First-principles data

[ωB97M-V/SMD//B3LYP-D4] OH⁻-mediated Si–N bond breaking in the Si(NHSiH3)2(NH2)-NH2 cluster model of silicon nitride in water, 3 extra explicit H2O, [etchant] = 1 M, associative pathway (remark: this method missed its lab check): relative electronic energy of the product complex (separated reactants set to zero) = -112.1 kJ mol⁻¹
[B2GP-PLYP-D3(BJ)//ωB97X-D3(BJ)] gas-phase dissociative electron attachment e⁻ + Al(tBu)Cl2 → AlCl2⁻ + tBu (remark: not checked against measurements): 0 K thermochemical threshold energy = 0.73 eV
[r2SCAN+rVV10] OH-terminated amorphous SiO2 (4.1 OH nm⁻²), reaction O-H* + RuO4 → O-RuO3(OH)* at a full inhibitor layer of methanesulfonic acid (bound by MeSO3H + OH* → CH3SO3* + H2O; 3.4 per nm²), less one molecule per cell,, simulation cell cross-section 1.45 nm² (remark: one patch of a glass that a learned potential made; the slab has a lower form): Bader net atomic charge of the reacting H at the saddle point = 0.66 e, Bader net atomic charge of the reacting Ru at the saddle point = 2.44 e
[r2SCAN] Mo (Im-3m, cubic), pure shear stress on the (110) plane in the [1-10] direction: energy increase ΔE relative to the unsheared crystal at 17.5% shear strain = 213.7 meV per atom, energy increase ΔE relative to the unsheared crystal at 18.4% shear strain = 230.2 meV per atom, energy increase ΔE relative to the unsheared crystal at 19.2% shear strain = 245.9 meV per atom, energy increase ΔE relative to the unsheared crystal at 21% shear strain = 274.8 meV per atom
[HSEsol] wurtzite ZnO, Cu_Zn-F_O associate, lowest formation energy configuration for each q (remark: not checked against measurements): charge-state transition level (+/0) referenced to the VBM = 2.04 eV, rate of change with pressure of E_T − E_V for the (+1/0) level = -1 meV/GPa, pressure derivative of the (+1/0) level depth below the conduction-band minimum = 16 meV/GPa
[r2SCAN with HSE06 band edges] sinoite (Si2ON2), point defect Ni_i (remark: a lower state may be missing): highest stable defect charge state = 2 e, lowest charge state that is stable = -2 e
[rev-vdW-DF2] solid Si5H8Cl4 (SMILES Cl[SiH2][Si]([SiH2]Cl)([SiH2]Cl)[SiH2]Cl), 1 formula unit per primitive cell of the I-4 molecular crystal (remark: this method missed its lab check on differences between like compounds; this functional's sublimation energies depend on the pseudopotentials): static energy of sublimation ΔE_sub, phonons and molecular vibrations excluded = 122.0 kJ mol⁻¹, heat of sublimation at 298 K = 115.6 kJ mol⁻¹, energy cost of breaking up the lattice into free molecules without geometry relaxation = 139.7 kJ mol⁻¹, negative of the intramolecular strain energy in the crystal = -17.8 kJ mol⁻¹
[RPBE//PBE0-D3(BJ)] gas-phase reaction Al(N(CH3)2)2(Me-amd) → Al(N(CH3)2)2 + Me-amd, Me-amd: N,N'-dimethylacetamidinate (remark: not checked against measurements): enthalpy of reaction at 298 K = 399.8 kJ mol⁻¹
[optB88-vdW//r2SCAN+rVV10] bare W(110), reaction HfCp(NMe2)3 → C11H22HfN3* + H* (by C-H scission; HfCp(NMe2)3 = (cyclopentadienyl)tris(dimethylamido)hafnium) at a full inhibitor layer of acetylacetone (enol) (bound by Hacac → C5H7O2* + ½ H2; 2.7 per nm²), 1.48 nm² cell (remark: not checked against measurements): TS energy relative to separated reactants = 1.44 eV, transition-state energy relative to the adsorbed state = 2.41 eV, TS energy on the inhibited surface relative to that on the uninhibited surface, each at its best site = 3.96 eV
[transition-state theory on ωB97M(2)//PBE0-D3(BJ)] the gas-phase reaction BiH2(iBu) → BiH3 + Me2C=CH2 (remark: not checked against measurements; a lower saddle may have been missed): log10 k∞ (s⁻¹) at 200 °C = -11.6, log10 k∞ (s⁻¹) at 300 °C = -7.1, log10 k∞ (s⁻¹) at 400 °C = -4.0
[ωB97X-D3(BJ)] gaseous AsI2, name: arsenic diiodide: As–I distance (center to ligand) = 2.489 Å, I–As–I angle = 101 deg
[r2SCAN] amorphous AlN with one added Mg atom, cell average, taking the minimum-energy configuration from each cell (remark: not checked against measurements; a learned potential made the glass; a charge between them is left out, as it didn't stay on the guest): charge-state transition level (2+/0) referenced to the VBM = 1.76 eV
[LAK on r2SCAN geometries] low-density non-crystalline InGaZnO4 (mass density 5.24 g/cm³), Ga atom (bonded to 4 O; 3.96 Å from the defect) at interstitial H (charge -1; as H on metal; nearest metals In at 1.7 Å, Ga at 3.1 Å, Ga at 3.5 Å, Zn at 3.7 Å and Ga at 3.7 Å) (remark: such values missed their lab check; a learned potential made the glass; usually not the lowest form at this charge; the sign means little, as η is near 1): ⁷¹Ga quadrupole coupling C_Q (eQV_zz/h) = -14.4 MHz
[r2SCAN+rVV10] Pca2₁ HfO2 with 3.12% Sr on cation sites, compensated by vacancies on 1.56% of O sites, (111) growth plane, +2% biaxial strain, disorder represented by a single quasi-random Hf31SrO63 supercell: effective coordination number around Sr = 6.3, average bond length l_av of Sr = 2.450 Å, effective coordination number around Hf = 6.6, average bond length l_av of Hf = 2.137 Å, effective coordination number around O = 3.3, average bond length l_av of O = 2.139 Å
[ωB97M-V//ωB97X-D3(BJ)] gas-phase dissociation In(OEt)⁻ → In + OEt⁻ (remark: not checked against measurements): ΔE_diss(0 K) = 1.93 eV
[r2SCAN+rVV10] Si(100)-(2×1), with one NH2 and one H on each dimer, and every NH2 on the same side of the row, gain peak (mostly the Si-H stretch of SiH bonded to three Si; the higher in wavenumber of 2 such) in the infrared difference spectrum (after less before, reacting groups only, field normal to the surface, 20 cm-1 line width) of the step N-H* + MoO2Cl2 → N-MoO2Cl* + HCl, 1.2 nm² cell (remark: not checked against measurements; this method's intensities are noisy on Si and Ge, and weak ones by twofold or more; the product may have lower forms): ΔI_IR gained per cell (equal-height single line) = 7.0 km/mol
[HSE06] As2Se3 (C2/m), W on As's site, on the 4i site with 6 Se neighbours at a mean 2.68 Å (remark: spin-orbit coupling matters here, and is left out; less sure for a partly filled d or f shell; a charge may not be stable; this method missed its lab check): charge-state transition level (-/4-) referenced to the VBM = 0.97 eV, charge-state transition level (-/4-) under the CBM = 0.05 eV
[r2SCAN+rVV10] clean (110) face of GeO2 in the rutile structure, surface O atom (bonded to 3 Ge; 1.2 Å below the surface's top heavy atom; one of 12 alike): distance from O to its nearest bonded Ge neighbour = 1.87 Å, longest O–Ge bond = 1.96 Å
[LAK + defect scattering theory] CoSi2 (Fm-3m), Pt on Co's site (remark: not checked against measurements): specific residual resistivity (dilute limit) = 2.86 μΩ cm per at.%
[transition-state theory on optB88-vdW//r2SCAN+rVV10] bare TiN(100), reaction thiophene → C4H4S* (with its ring open), 1.16 nm² cell, gas at 10 Pa (remark: r2SCAN+rVV10 missed its lab check on sticking probabilities; the product can fall back, so it assumes a further step that takes 1 s): log10 of the site-normalized net reaction rate in s⁻¹ at 150 °C, with competing channels neglected = -4.7, log10 of the site-normalized net reaction rate in s⁻¹ at 250 °C, with competing channels neglected = -6.3, log10 of the site-normalized net reaction rate in s⁻¹ at 350 °C, with competing channels neglected = -7.4, log10 of the site-normalized net reaction rate in s⁻¹ at 450 °C, with competing channels neglected = -8.2
[r2SCAN+rVV10//rev-vdW-DF2] bond cleavage in CH3CH* yielding CH3C* + H* on ε-TaN(10-11) terminated by N atoms (remark: the same calculation in rev-vdW-DF2 missed its lab check): reaction barrier measured from the adsorbed reactant = 0.45 eV
[optB88-vdW//r2SCAN+rVV10] OH-terminated amorphous HfO2 (6.7 OH nm⁻²), reaction [C6H6N]* + MoCl5 → Cl* + [C6H6N]MoCl4 at a full inhibitor layer of aniline (bound by aniline + OH* → C6H6N* + H2O; 4.2 per nm²), less one molecule per cell,, simulation cell cross-section 1.19 nm² (remark: not checked against measurements; one patch of a glass that a learned potential made): TS energy relative to separated reactants = -0.82 eV, transition-state energy relative to the adsorbed state = 0.77 eV, reaction energy between isolated reactants and isolated products = -0.70 eV
[r2SCAN+rVV10] bare C54-TiSi2(001), reaction Hf(NMe2)4 → Hf(NMe2)3* + NMe2* (Hf(NMe2)4 = tetrakis(dimethylamido)hafnium) at a full inhibitor layer of butanal (bound by butanal → C4H7O* + H*; 3.8 per nm²), less one molecule per cell,, 1.57 nm² cell (remark: not checked against measurements; from a constrained structure, not a true saddle; the inhibitors move aside, over an unknown barrier; the slab has a lower form): TS energy relative to separated reactants = 0.95 eV, transition-state energy relative to the adsorbed state = 1.97 eV, TS energy on the inhibited surface relative to that on the uninhibited surface, each at its best site = 3.77 eV
[r2SCAN] Σ11 (110) twist grain boundary in fcc Cu (remark: this method missed its lab check): grain boundary energy (γ_gb) = 0.944 J m⁻², excess volume divided by interface area, δV = 0.31 Å